DFT results

Task: estimate the DFT-r2SCAN result for a (101) thin film of WSi (t ≈ 11 Å, outermost Si atoms replaced with C).
Answer: near-Fermi-level density of states (DOS, window half-width ≈ 0.2 eV) 0.343 states/eV per atom

Q: What does optB88-vdW give for rhombohedral PtMg4Si2(11-20) surface [R-3m, no. 166] (film thickness 6.6 Å)?
A: The near-Fermi-level density of states (DOS, window half-width ≈ 0.2 eV) is 0.400 states/eV per atom.

Task: estimate the DFT-HSE06 result for a (10-10) thin film of In2MgAs2 (with a thickness of about 10 Å, orientation given in the ordered crystal's own axes) (remark: doubtful).
Answer: near-Fermi-level density of states (DOS, window half-width ≈ 0.2 eV) 0.486 states/eV per atom

Q: What does DFT-r2SCAN give for tetragonal Zn3Rh4Sb(100) surface [I4/mmm, no. 139] (film thickness 10.8 Å)?
A: The near-Fermi-level density of states (DOS, window half-width ≈ 0.2 eV) is 0.439 states/eV per atom.

Q: What does DFT-HSE06 give for monoclinic Cu2RuSc8(110) surface [C2/m, no. 12] (film thickness 8.9 Å)?
A: The near-Fermi-level density of states (DOS, window half-width ≈ 0.2 eV) is 0.742 states/eV per atom.

Q: What does DFT (LDA) give for rhombohedral Cr6Ti7(10-11) surface [R-3m, no. 166] (film thickness 8.2 Å)?
A: The near-Fermi-level density of states (DOS, window half-width ≈ 0.2 eV) is 1.308 states/eV per atom.

Task: estimate the optB88-vdW result for cubic WCs2Br6(111) surface [Fm-3m, no. 225] (film thickness 18.3 Å).
Answer: near-Fermi-level density of states (DOS, window half-width ≈ 0.2 eV) 1.417 states/eV per atom

Task: estimate the DFT-HSE06 result for trigonal AlMo2WN4(11-20) surface [P3m1, no. 156] (film thickness 7.4 Å) (remark: doubtful: a missing or small moment may come from starting with too little spin, or none).
Answer: near-Fermi-level density of states (DOS, window half-width ≈ 0.2 eV) 0.211 states/eV per atom

Q: What does rVV10 give for a sheet of ZrSeTe [P21/m] (1 layer)?
A: The near-Fermi-level density of states (DOS, window half-width ≈ 0.2 eV) is 0.202 states/eV per atom.

Task: estimate the DFT-PBEsol result for the (100) surface of ScPdAuAg [I-4m2] (8.0 Å film).
Answer: near-Fermi-level density of states (DOS, window half-width ≈ 0.2 eV) 0.813 states/eV per atom

Q: What does HSE12s give for the (11-20) surface of La4InGa3 [R-3m] (10.6 Å film) (remark: doubtful: the cells may differ in a second way, such as a distortion that only some of them made, so their differences needn't come from the stated change)?
A: The near-Fermi-level density of states (DOS, window half-width ≈ 0.2 eV) is 0.584 states/eV per atom.

Q: What does DFT-HSE06 give for a (100) thin film of PdYBC (about 9 Å thick, orientation given in the ordered crystal's axes, with rhodium in place of the outermost palladium)?
A: The near-Fermi-level density of states (DOS, window half-width ≈ 0.2 eV) is 0.194 states/eV per atom.